Calculated properties

Crystal  Space group  Functional  Remark  Result
Nb4N5(001) (I4/m)/RuGe(100) (P2_13)  -  r2SCAN+rVV10  this method failed a lab check: work of separation  work of separation 2.04 J/m²
bismuth(0001) on a tungsten trioxide (001) substrate  -  r2SCAN+rVV10 with HSE06 band edges  -  electron barrier 0.393 eV
silica(10-10) (P3_221)/tantalum oxynitride (100) (P2_1/c) interface  -  r2SCAN+rVV10 with HSE06 band edges  -  valence offset (film less substrate) -2.04 eV; conduction offset (film less substrate) 2.75 eV
boron arsenide (110)/thallium interface  -  r2SCAN  -  interface energy 1.10 J/m²
P-3m1 La2O2Se(0001) on I41/a HfGeO4(001)  -  r2SCAN+rVV10  -  work of separation 0.941 J/m²; shortest distance across 1.97 Å; interface dipole -1.10 eV
vanadium ditelluride contact to 1L MoSSe (Se side down)  -  r2SCAN+rVV10  -  unrelaxed work of separation 0.290 J/m²; spacing 3.66 Å; work function of the contact 4.83 eV; change of vacuum level on adding the sheet 0.748 eV
niobium-tin(100) (Pm-3n)/cesium chloride (110) (Pm-3m)  -  r2SCAN+rVV10  this method failed a lab check: work of separation  work of separation 0.625 J/m²
platinum(100) (Fm-3m)/CuMnAs(001) (P4/nmm)  -  r2SCAN+rVV10  -  work of separation 4.93 J/m²; shortest distance across 2.64 Å; contact potential 1.21 eV
AuSn4(010) (Ccce)/PtTe(0001) (R-3m), coincidence cell 2  -  r2SCAN+rVV10  -  work of separation 0.555 J/m²; shortest distance across 3.12 Å; contact potential -0.298 eV
bismuth(0001) on a Ti-ended Ti2SC(0001) substrate  -  r2SCAN+rVV10  -  work of separation 2.53 J/m²; work of adhesion (at most twice the metal's surface energy) 0.622 J/m²; contact angle 0 degrees; spacing 2.34 Å
iridium(110) (Fm-3m)/dirhodium phosphide (110) (Fm-3m)  -  r2SCAN+rVV10  -  work of separation 4.68 J/m²; shortest distance across 2.38 Å; contact potential 0.118 eV
cadmium sulfide (000-1)/zirconium interface  -  r2SCAN with HSE06 band edges  this method failed a lab check: a barrier's change between two contacts on one III–V crystal; this method failed a lab check: a barrier's change between two nitrides or other such compounds on Si or Ge  electron barrier -0.452 eV; hole barrier 2.62 eV
R-3m Y2C(0001) on Pmmn Cu3Al(001)  -  r2SCAN+rVV10  -  work of separation 2.79 J/m²; shortest distance across 2.67 Å; contact potential -0.923 eV
zinc thiogallate (100) (I-4)/copper zinc germanium sulfide (001) (I-42m) interface  -  r2SCAN+rVV10 with HSE06 band edges  -  valence offset (film less substrate) -2.95 eV; conduction offset (film less substrate) -1.04 eV
P63/mmc LiO(0001) on P-3m1 SnS2(0001), fit 2  -  r2SCAN+rVV10  -  work of separation 0.420 J/m²; shortest distance across 2.44 Å; interface dipole -1.98 eV
strontium hydride (100) (Pnma)/silicon(110) (Fd-3m) interface  -  r2SCAN+rVV10 with HSE06 band edges  -  valence offset (film less substrate) -2.00 eV; conduction offset (film less substrate) 1.10 eV
SmSF(001) (P4/nmm)/tungsten trioxide (001) (P4/nmm)  -  r2SCAN+rVV10  -  work of separation 0.527 J/m²; shortest distance across 2.45 Å; interface dipole 0.725 eV
cobalt disilicide (110) contact to 1L tungsten disulfide  -  r2SCAN+rVV10  -  unrelaxed work of separation 0.398 J/m²; spacing 3.00 Å; work function of the contact 5.01 eV; change of vacuum level on adding the sheet -0.315 eV
silver(111) contact to 1L MoSi2N4  -  r2SCAN+rVV10  -  unrelaxed work of separation 0.460 J/m²; spacing 3.04 Å; work function of the contact 4.56 eV; change of vacuum level on adding the sheet -0.985 eV
P6/mmm YB2(11-20) on P63/mmc Co(10-11)  -  r2SCAN+rVV10  -  work of separation 3.27 J/m²; shortest distance across 1.98 Å; contact potential -1.70 eV
calcium tungstate (001) (I4_1/a)/barium telluride (100) (Fm-3m) interface  -  r2SCAN+rVV10 with HSE06 band edges  -  valence offset (film less substrate) -3.90 eV; conduction offset (film less substrate) -0.365 eV
RbHoO2(0001) (R-3m)/silicon(111) (Fd-3m), coincidence cell 2  -  r2SCAN+rVV10  -  shortest distance across 3.89 Å
boron phosphide (111)B (F-43m)/tungsten disulfide (0001) (P6_3/mmc)  -  r2SCAN+rVV10  -  shortest distance across 3.34 Å; interface dipole 0.480 eV
CuZn(110) on a lead tungstate (001) substrate  -  r2SCAN+rVV10  this method failed a lab check: a work of adhesion's change between two substrates  work of separation 0.480 J/m²; work of adhesion (at most twice the metal's surface energy) 0.475 J/m²; contact angle 135 degrees
lutetium niobate (010) (C2/c)/CsCuO(100) (Cmcm) interface  -  r2SCAN+rVV10 with HSE06 band edges  -  valence offset (film less substrate) -3.17 eV; conduction offset (film less substrate) -0.157 eV
dimolybdenum nitride (101) (I4_1/amd) contact to boron nitride (0001) (P6_3/mmc), coincidence cell 2  -  r2SCAN+rVV10 with HSE06 band edges  this method failed a lab check: a barrier's change between two metals on one substrate  electron barrier 2.00 eV; hole barrier 3.52 eV
lanthanum oxychloride/platinum ditelluride heterobilayer  -  r2SCAN+rVV10 with HSE06 band edges  -  electron barrier from the lower sheet into the upper 1.72 eV
silver(111) (Fm-3m)/KPrO2(10-14) (R-3m)  -  r2SCAN+rVV10  this method failed a lab check: work of separation  work of separation 0.659 J/m²
Zr3GeN  Cmcm, no. 63  r2SCAN  -  bulk modulus 166 GPa
copper(110) (Fm-3m) contact to BiAlO3(11-20) (R3c)  -  r2SCAN+rVV10 with HSE06 band edges  this method failed a lab check: a barrier's change between two metals on one substrate  hole barrier 2.63 eV
KNdS2(10-14) (R-3m)/Ca4P2O(110) (I4/mmm) interface  -  r2SCAN+rVV10 with HSE06 band edges  4f levels left out  valence offset (film less substrate) -2.13 eV; conduction offset (film less substrate) -1.10 eV
gallium antimonide (110)/gadolinium interface  -  r2SCAN with HSE06 band edges  this method failed a lab check: a barrier's change between two contacts on one III–V crystal; this method failed a lab check: a barrier's change between two nitrides or other such compounds on Si or Ge; 4f levels left out  electron barrier 0.392 eV; hole barrier 0.145 eV